Q: What does r2SCAN give for an O atom (bonded to 2 Ga and 2 Zn; 3.38 Å from the defect) at an O vacancy with one H 2.5 Å away (charge -1; as H on metal; the missing O was bonded to 1 Ga and 2 Zn; the metals nearest to the vacant site are Ga at 1.6 Å, Zn at 1.7 Å, Zn at 2.2 Å, Ga at 2.9 Å and Ga at 3.3 Å) in Ga-Zn-O in the amorphous phase (Ga:Zn at. ratio 1:1) (remark: not checked against measurements; a learned potential made the glass; metals trap two of the electrons; without the cell's charged background, about 0.2 eV higher per unit of positive charge; with the core hole its sign may differ)?
A: The O 1s BE shift (initial state only) vs. mean O BE of the defect-free film is 0.39 eV and the O 1s binding energy shift without final-state effects, relative to the same atom in the absence of the defect is -0.17 eV.

Q: What does r2SCAN give for ZnO:H (P6₃mc) with [H] = 5.9×10²⁰ cm⁻³ (1.39% of O sites) (periodic neutral impurities, r2SCAN lattice of the undoped host, spin-orbit coupling neglected) (remark: the same calculation in HSE06 missed its lab check)?
A: The calculated band gap change of the undoped host at the same electron concentration in a jellium background is -0.012 eV, the shift of the absorption edge to higher energy in the dopant-free host with the same number of extra electrons in jellium is 0.947 eV, the electron optical mass in the jellium-doped pure host at equal carrier density is 0.395 m0 and the bare plasma frequency ω_p of the dopant-free host with equally many electrons in jellium is 1.43 eV.

Task: estimate the rev-vdW-DF2 result for an isolated Sn atom adsorbed on the basal plane of single-layer 1T-ZrS2 (remark: the same calculation in r2SCAN+rVV10 missed its lab check on barriers).
Answer: E_a for hopping along the fast-diffusion direction 0.420 eV

Q: What does rev-vdW-DF2 give for Rh substituting for one Mo atom at a depth of 4.1 Å in Si-terminated Mo3Si(110)?
A: The signed vertical distance of Rh above the clean slab's top atoms is -4.11 Å, the off-site displacement of Rh is 0.05 Å, the Rh–Mo nearest-neighbour distance is 2.49 Å, the Rh–Si nearest-neighbour distance is 2.70 Å, the Bader effective charge of Rh is -0.68 e and the maximum atomic displacement d_max in the host is 0.06 Å.

Task: estimate the r2SCAN+rVV10 result for the band of the symmetric Si-Cl stretch of Cl bonded to Si (mixed with the Si-Si stretch of Si bonded to three Cl and Si; motion of the slab's own bonds; one mode per cell) at the reacting site after the step Si-H* + SiCl4 → Si-SiCl3* + HCl on Si(100)-(2×1), with one H on each dimer atom (1.2 nm² cell) (remark: the product may have lower forms; less sure, as it couples to atoms that were held).
Answer: contribution of the assigned motion to the band 53 %

Q: What does ωB97M-V//ωB97X-D3(BJ) give for the ligand-exchange reaction Co(tmeda)Cl2(g) + SiH2Cl2(g) → CoH(tmeda)Cl(g) + SiHCl3(g) (tmeda: tetramethylethylenediamine) (remark: not checked against measurements; the saddle lies below the separated products)?
A: The ΔH‡(298 K) from separated reactants on the quartet surface is 65.3 kJ/mol.

Task: estimate the RPBE on r2SCAN geometries result for lithium in place of an tungsten atom in amorphous W2C (mean value over the sites sampled) (remark: not checked against measurements; a learned potential made the glass).
Answer: substitutional energy with respect to bulk lithium and bulk tungsten -0.19 eV

Task: estimate the rev-vdW-DF2 result for an ordered monolayer of the alcohol C8H18O (R-OH → RO* + ½ H2, R = octyl) on clean gold (111) surface (5.49 molecules/nm², 2 per cell) (remark: this kind of calculation missed its lab check; such tilts were far too large; without the herringbone reconstruction).
Answer: average tail tilt angle from the surface normal 25 °

Task: estimate the collision-limit rate theory on ωB97M-V//ωB97X-D3(BJ) result for the gas-phase protolysis Cu(dmap)2 + H2O2 → Cu(dmap)(OOH) + Hdmap (Hdmap: 1-dimethylamino-2-propanol, dmap: 1-dimethylamino-2-propoxide) (remark: this method missed its lab check on rates; no saddle was found, and the real rate may be far lower).
Answer: base-10 logarithm of an upper bound on the probability of reaction per collision (100 °C, high-pressure limit) -6.9, base-10 logarithm of an upper bound on the probability of reaction per collision (200 °C, high-pressure limit) -5.0, base-10 logarithm of an upper bound on the probability of reaction per collision (300 °C, high-pressure limit) -3.7 and base-10 logarithm of an upper bound on the probability of reaction per collision (400 °C, high-pressure limit) -2.8

Task: estimate the harmonic transition-state theory on RPBE//rev-vdW-DF2 result for the reaction Ru(EtCp)2* → Ru(EtCp)* + (EtCp)* on Al-terminated RuAl(100) precovered with 1.2 (EtCp) per nm² (supercell area of 1.61 nm²) (remark: the barrier may be too high, as the path starts above the reactants' lowest state; the layer rearranges into a higher form than its reference, and a lower one may exist; the search may have missed a lower arrangement of the layer; the saddle is mainly another motion than the bond's breaking; may be too fast, as any rise to the separated fragments isn't counted).
Answer: log10(reaction probability per collision from the gas) at 300 °C, site blocking by the layer ignored -37.3

Q: What does PBEsol ΔSCF on r2SCAN+rVV10 geometries give for a Cl atom (in Cl2H2O2V; bonded to V) of the adsorbed product of the step O-VOCl2* + H2O → O-VCl2(OH)2* (earlier: VOCl3 binds at O-H and loses Cl as HCl) on silanol-terminated SiO2 (α-cristobalite, (101) face) with 4.9 single ≡Si–OH sites per nm² (at a coverage of 0.61/nm²) (remark: its lab check passed, but had no case like this; the product may have lower forms)?
A: The Cl 2p3/2 BE (vs. E_vac of the adsorbate-free surface, one-point calibration to experiment) is 205.15 eV.

Task: estimate the r2SCAN ΔSCF on r2SCAN+rVV10 geometries result for a Cl atom (bonded to Ti; Cl-Ti 2.24 Å) of intact adsorbed TiCl4 on bare a-Al2O3 surface (at a coverage of 0.90/nm²) (remark: its lab check passed, but had no case like this; one small patch, and a learned potential made the glass; at best metastable, as a reacted form is lower).
Answer: Cl 2p3/2 BE (vs. E_vac of the adsorbate-free surface, one-point calibration to experiment) 204.73 eV

Task: estimate the PBEsol result for Cl grain boundary diffusion along the Σ9 (221)[1-10] symmetric tilt boundary in fcc Cu (remark: the same calculation in r2SCAN missed its lab check).
Answer: ΔE_seg (reference: most stable solute site in bulk Cu, negative = segregation favored) -0.69 eV

Q: What does ωB97X-D3(BJ) give for the gas-phase abstraction Si(OCH3)4 + OH → Si(OCH2)(OCH3)3 + H2O?
A: The molar activation entropy from infinitely separated reactants along the doublet reaction path at 1 bar and 298 K is -136.2 J/(mol K) and the ΔE_ZPE (doublet TS minus separated reactants) is -2.7 kJ/mol.

Task: estimate the r2SCAN result for an O atom (bonded to 2 In, 1 Ga and 1 Zn; 3.20 Å from the defect) at an O vacancy (charge +2; the missing O was bonded to 4 In; nearest metals In at 2.1 Å, In at 2.4 Å, In at 2.4 Å, In at 2.7 Å and In at 3.6 Å) in non-crystalline In–Ga–Zn oxide with [In]:[Ga]:[Zn] = 10:1:1 (remark: such values missed their lab check; a learned potential made the glass).
Answer: ¹⁷O C_Q -2.06 MHz and quadrupole asymmetry parameter η 0.81

Q: What does optB88-vdW//rev-vdW-DF2 give for HCHO* dissociating to HCO* + H* on Ru(0001) at 1.9 chd/nm² (1.59 nm² cell, chd: 1,3-cyclohexadiene) (remark: not checked against measurements; an adsorbed state may be short-lived)?
A: The energy change of the surface reaction, each species adsorbed on its own is -0.23 eV.